DFT results

PBEsol run on MnGe4Se5(1 1 0) slab (I4, No. 79), film thickness 12.3 Å finished: magnetic moment = 0.50 μB/atom
rVV10 run on NiV2Se6 (C2/m, No. 12), S-on-Se substitution (S_{Se}) (site 2 of 3), 1 in every 18 substituted finished: density of states within about 0.4 eV of the Fermi level = 0.388 states/eV per atom